Calculated properties

## m-ZrO$_2$, complex of an Al atom occupying a Zr lattice site and a C atom occupying an O lattice site, charge-state-specific ground-state geometry
HSE results
remark: not checked against measurements
relaxation volume (charge +2, Fermi level at the valence band top): 1.4 Å³
relaxation volume (charge +2, Fermi level at the conduction band bottom): 0.3 Å³

## NO adlayer on Al-terminated D0_23 ZrAl$_3$(110), in-plane cell area 1.47 nm²
r²SCAN+rVV10//rev-vdW-DF2 results
remark: not checked against measurements; the surface itself rearranges; at best metastable in rev-vdW-DF2; may be too high, as it was run without spin
mean adsorption energy per adsorbate (negative if bound) (4.1 per nm²): -3.01 eV
mean adsorption energy per adsorbate (negative if bound) (5.4 per nm²): -2.91 eV

## AlN, complex of a Mg atom occupying an Al lattice site and a Ti atom occupying an Al lattice site, charge-state-specific ground-state geometry
DD-r²SCAN results
remark: not checked against measurements
relaxation volume (charge +1, Fermi level at the valence band top): 8.0 Å³
relaxation volume (charge +1, Fermi level at the conduction band bottom): 15.1 Å³
slope of the formation energy with tensile biaxial strain in the (001) plane (charge +1, Fermi level at the valence band top): -160 meV/%
slope of the formation energy with tensile strain under uniaxial stress along [100] (charge +1, Fermi level at the valence band top, minimum over orientations): -58 meV/%
slope of the formation energy with tensile strain under uniaxial stress along [100] (charge +1, Fermi level at the valence band top, maximum over orientations): -57 meV/%

## amorphous phase of WO$_3$, reaction W-O + HF → W-F + H-O of one molecule with one W-O bond, mean value for 3 representative bonds
rev-vdW-DF2 on r²SCAN+rVV10 geometries results
remark: barely checked against measurements; a learned potential made the glass; its cells are open ones, with large voids; probably about 0.2 eV too low, to judge by coupled cluster on molecules; the search is unsure in glasses with a metal; at some sites the attacked bond doesn't fully break
transition-state energy (relative to the free gas and the empty glass): 0.60 eV